DFT-PBEsol predicts that SnSi3 (Fmm2) (+1.5% biaxial strain in the (010) plane, other dimensions held) has a lowest zone-center optical phonon frequency (negative if imaginary) of 93.22 1/cm.

vdW-DF2 predicts that ordered Mg0.25Zn0.75Se (Cm) has a lowest zone-center optical phonon frequency (negative if imaginary) of 49.25 1/cm.

DFT (LDA) predicts that L21 AlFe2V has a lowest zone-center optical phonon frequency (negative if imaginary) of 240.5 1/cm.

DFT (LDA) gives Ba2CsPI2 (P-6m2) (under +2.25% shear between [0001] and [11-20]) a lowest zone-center optical phonon frequency (negative if imaginary) of 37.66 1/cm.

DFT-PBE predicts that L10 NiCu (P4/mmm) (+4.5% biaxial strain in the (100) plane) has a lowest zone-center optical phonon frequency (negative if imaginary) of 158.0 1/cm.

SevenNet-0 (machine-learned potential) gives AlLuO3 (I4/mcm) a lowest zone-center optical phonon frequency (negative if imaginary) of -196.8 1/cm.

PET-MAD-S 1.6+D3(BJ) (machine-learned potential) predicts that Na2CsScF6 (I4/m) has a lowest zone-center optical phonon frequency (negative if imaginary) of -143.5 1/cm.

DFT-PBE predicts that TiSi (Cmmm) ([001] axis strained uniaxially by +1%) has a lowest zone-center optical phonon frequency (negative if imaginary) of 122.5 1/cm.

SevenNet-0 (machine-learned potential) predicts that ordered Hf0.5Zr0.5N (P4/mmm) ([100] axis strained uniaxially by +2%) has a lowest zone-center optical phonon frequency (negative if imaginary) of 40.21 1/cm.

PET-OMAD-S (machine-learned potential) predicts that Rh2CuN2Cl2 (R3m) has a lowest zone-center optical phonon frequency (negative if imaginary) of 82.66 1/cm.

DFT-PBEsol predicts that a sheet of CuSnO2 (+1.5% biaxial strain in its plane) has a lowest zone-center optical phonon frequency (negative if imaginary) of 150.3 1/cm.

PET-OMat-S (machine-learned potential) gives TaMnBa2O6 (P4/mmm) a lowest zone-center optical phonon frequency (negative if imaginary) of 69.32 1/cm.

MACE-MPA-0 (machine-learned potential) predicts that Al2GaSb2As (Imm2) has a lowest zone-center optical phonon frequency (negative if imaginary) of 68.72 1/cm.

PBE+D3(BJ) predicts that AlPS4 (P-42c) (biaxially strained by +3% in the (001) plane, cell otherwise fixed) has a lowest zone-center optical phonon frequency (negative if imaginary) of 60.00 1/cm.

MACE-MPA-0 (machine-learned potential) gives Ni2AlAs (Pmn21) a lowest zone-center optical phonon frequency (negative if imaginary) of 106.5 1/cm.

DFT-PBE gives YC2 (P6/mmm) a lowest zone-center optical phonon frequency (negative if imaginary) of -451.3 1/cm.